Simulation summary

SiN* dissociation to N* and Si* on the Al/Rh-terminated RhAl(110) surface by rev-vdW-DF2 (remark: not checked against measurements) -> reaction energy (each species adsorbed separately) 0.53 eV
(102)-oriented orthorhombic Rh2Si surface (space group Pnma, orthorhombic), outer planes as cut: Rh/Si/Si2/Si at depths of 0.0/0.2/0.4/0.6 Å, axes: 5.5 × 3.9 × 7.4 Å by optB88-vdW//rev-vdW-DF2 (remark: not checked against measurements) -> work function 5.03 eV
gaseous ZrCl2I⁻, triplet, anion of: dichloroiodozirconium by B2GP-PLYP-D3(BJ)//ωB97X-D3(BJ) (remark: the singlet is spin-contaminated, so the true gap may differ much; a ground state's spin is unsure) -> electronic energy of the singlet relative to the triplet 0.07 eV
HfO2(-111) (monoclinic, fluorinated, F coverage 18.3 nm⁻²), intact adsorbed EtSH, coverage 0.76 per nm² by r2SCAN on r2SCAN+rVV10 geometries (remark: the surface is metastable, as it has a lower form; a bond of the surface opens) -> shift of the vacuum level by the adsorbate (relative to the adsorbate-free surface) -0.62 eV
vitreous Si4O5N2, one CO2 molecule, at one cell's bottleneck, in a ring of 7 Si, 3 N and 4 O atoms, centred 2.2 Å from the nearest atom of the undisturbed glass, closest contact O to O 2.42 Å by r2SCAN+rVV10 (remark: not checked against measurements; a learned potential made the glass; for the intact gas, which may also react with the glass) -> barrier to permeation (highest point of the easiest path through the glass, relative to the free gas) 2.51 eV, barrier to diffusion (highest point of the easiest path through the glass, relative to the lowest site) 2.97 eV, zero-point correction to the barrier to permeation 0.06 eV
non-crystalline Ga-Zn oxide of metal composition Ga:Zn = 1:1, O atom (neighbours Zn at 1.97 Å (which has 4 O), Ga at 1.99 Å (3 O), Ga at 2.01 Å (4 O), Zn at 2.11 Å (4 O); 4.8 Å from the defect) at an O vacancy holding one H (charge 0; as H on metal; the missing O was bonded to 2 Ga and 1 Zn; nearest metals Ga at 1.8 Å, Zn at 2.0 Å, Ga at 2.9 Å, Zn at 3.0 Å and Zn at 3.1 Å) by LAK on r2SCAN geometries (remark: a learned potential made the glass; this form is never the stable one in HSE06) -> net s spin on the atom (in its PAW sphere) 0.008 electrons, net p spin on the atom (in its PAW sphere) 0.059 electrons
gaseous W(SiHCl2)Cl4 by ωB97M-V//ωB97X-D3(BJ) -> ground-state spin multiplicity 2
wurtzite GaN co-doped with Zn (25% of cation sites) and W (8.33% of cation sites), stress-free, one quasi-random Ga32Zn12W4N48 cell by DFT (r2SCAN) (remark: not checked against measurements; the gap is narrow, which makes responses unsure) -> electromechanical coupling kt² 1.1 %
hexagonal gallium nitride, Pt_{i}, charge 0, atom: N with 4 Ga at 1.86 to 1.97 Å, 3.2 Å from the defect by DFT (r2SCAN) -> Bader charge of N (ground state) -1.58 e, change in the Bader charge of N (from the perfect crystal) 0.03 e
gas-phase reaction e + MoBr5 → MoBr4 + Br⁺ + 2e by r2SCAN-D4//ωB97X-D3(BJ) (remark: not checked against measurements) -> thermochemical threshold energy at 0 K 13.23 eV
CdSe (space group F-43m), antiphase boundary on (110), after sliding sideways from the ideal structure by PBEsol on r2SCAN geometries (remark: not checked against measurements) -> fault energy 1296 mJ/m²
gas-phase reaction e + HfFCl2 → HfCl2 + F⁺ + 2e by B2GP-PLYP-D3(BJ)//ωB97X-D3(BJ) (remark: not checked against measurements; spin-contaminated) -> thermochemical threshold energy at 0 K 24.17 eV
Al(CH3)I2 adsorbate on γ-phase TiAl(110) with Al termination by r2SCAN+rVV10//rev-vdW-DF2 (remark: the same calculation in rev-vdW-DF2 missed its lab check on binding energies; some starts fell apart, so it may be short-lived; the slab's lower magnetic state isn't used) -> harmonic free energy of adsorption at 10 Pa (200 °C) -0.66 eV, harmonic free energy of adsorption at 10 Pa (300 °C) -0.38 eV, harmonic free energy of adsorption at 10 Pa (400 °C) -0.11 eV
H-terminated In0.25Ga0.75N(0001), reaction Mg(C5H5)2(g) + H* → MgC5H5* + C5H6(g) (exchange with a surface group; the molecule's C atom bonds to the surface group's H atom, and the rest of the molecule stays on the surface) at a surface Ga atom, H on three top atoms in four, 1.11 nm² cell by ωB97M-V//r2SCAN+rVV10 (remark: not checked against measurements; one random arrangement of the alloy) -> activation barrier (from an intermediate) 1.73 eV, transition-state energy (relative to the separated reactants) 0.49 eV, reverse barrier (from an intermediate) 0.48 eV, overall barrier (largest rise from any state to a later one, desorption included) 1.78 eV
reaction Ni(Me-amd)* + O* → Ni(CH3NC(CH3)NCH2)* + OH* on Ni(111), Me-amd: N,N'-dimethylacetamidinate by RPBE//rev-vdW-DF2 -> activation barrier from the separately adsorbed reactants 1.38 eV
Y-doped m-HfO2 (P21/c), 6.25 cat% Y, with 1.56% compensating O vacancies, clamped to the polar phase's (111) plane at +1% biaxial strain, in its own lowest orientation, one quasi-random Hf30Y2O63 cell by DFT (PBEsol) (remark: not checked against measurements) -> mean static permittivity (at fixed strain) 19.0, static permittivity normal to the film (at fixed strain, with its long axis at about 55° to the film's normal, its twofold axis at about 55° to the film's normal and the normal within its obtuse angle) 20.0, mean optical permittivity 5.07, lowest principal static permittivity (at fixed strain) 16.4, middle principal static permittivity (at fixed strain) 19.8, highest principal static permittivity (at fixed strain) 20.8